Calculated properties

## rock-salt AgCl (Fm-3m, no. 225), (110) in-plane biaxial strain of +3%
GW (G0W0 from PBE) results
calculated electronic band gap: 1.9 eV
measured: unstrained AgCl (Fm-3m): band gap = 3.2 eV (indirect)